First-principles data

Task: estimate the r²SCAN+rVV10 result for the monoclinic GaInSe3(20-1) surface (Cm).
Answer: surface energy per unit area 0.52 J m⁻²

Task: estimate the r²SCAN+rVV10 result for the (010) surface of CsPbF3 (Amm2).
Answer: surface energy per unit area 0.17 J m⁻²

Q: What does r2SCAN give for the hexagonal ErHg2(11-22) surface (P6/mmm)?
A: The surface energy per unit area is 0.90 J m⁻².

Q: What does r²SCAN+U give for the cubic MoO6Re(110) surface (Fm-3m)?
A: The surface energy per unit area is 0.71 J m⁻².

Q: What does PBEsol give for a (11-20) slab of trigonal ZnTiN2 (zinc titanium nitride) (P3m1)?
A: The surface energy per unit area is 1.49 J m⁻².

Q: What does r2SCAN give for the tetragonal As2Fe2Mg(113) surface (P-4m2) (remark: may be polar)?
A: The surface energy per unit area is 0.74 J m⁻².

Q: What does r²SCAN+rVV10 give for the (100) surface of BaPt3Zn2 (Cmcm)?
A: The surface energy per unit area is 1.18 J m⁻².

Task: estimate the r2SCAN result for the orthorhombic perovskite O3RhSr(001) surface.
Answer: surface energy per unit area 1.24 J m⁻²

Q: What does r²SCAN+rVV10 give for the (102) surface of WMoSe2S2 (Pm) (remark: may be polar)?
A: The surface energy per unit area is 0.97 J m⁻².

Task: estimate the r2SCAN result for the trigonal H7NbTi2(10-11) surface (P-3m1).
Answer: surface energy per unit area 0.79 J m⁻²

Task: estimate the r²SCAN+rVV10 result for a (010) slab of orthorhombic CS2 (carbon disulfide) (Cmce).
Answer: surface energy per unit area 0.11 J m⁻²

Task: estimate the r2SCAN result for the tetragonal BiGa4Sb3(110) surface (I-42m).
Answer: surface energy per unit area 0.52 J m⁻²

Q: What does r2SCAN give for the α-pentatantalum trisilicide(211) surface (I4/mcm)?
A: The surface energy per unit area is 2.80 J m⁻².

Q: What does r2SCAN give for the hexagonal MgN3Ta2(11-22) surface (P6_3/mcm)?
A: The surface energy per unit area is 2.47 J m⁻².

Q: What does r²SCAN+rVV10 give for the tetragonal Ag2AuGe5P6(111) surface (I-42m) (remark: may be polar)?
A: The surface energy per unit area is 1.05 J m⁻².

Q: What does r2SCAN give for the cubic CaO4Y2(311) surface (Fd-3m)?
A: The surface energy per unit area is 1.37 J m⁻².

Q: What does r2SCAN give for the orthorhombic NO5TiWY(001) surface (Pna2_1)?
A: The surface energy per unit area is 1.27 J m⁻².

Task: estimate the r2SCAN result for the (001) surface of Sc3TaB6 (Amm2).
Answer: surface energy per unit area 2.03 J m⁻²

Q: What does r²SCAN+rVV10 give for the (10-11) surface of Sc3PbBiTe (P63mc)?
A: The surface energy per unit area is 1.05 J m⁻².

Task: estimate the r2SCAN result for the orthorhombic IrRhSb2TaY(100) surface (I2_12_12_1).
Answer: surface energy per unit area 1.63 J m⁻²

Q: What does r2SCAN give for the tetragonal GeInO6Ta(100) surface (P4_2nm)?
A: The surface energy per unit area is 1.15 J m⁻².

Q: What does r2SCAN give for the (10-14) surface of rhombohedral Ca3SiO5 (R3m) (remark: perhaps lowered by a distortion)?
A: The surface energy per unit area is 1.63 J m⁻².

Q: What does PBEsol give for the (211) surface of PaSi3 (Pm-3m)?
A: The surface energy per unit area is 1.58 J m⁻².

Q: What does r2SCAN give for the hexagonal Mg6Si3Sn2Sr3(12-33) surface (P6_3/m) (remark: may be polar)?
A: The surface energy per unit area is 0.80 J m⁻².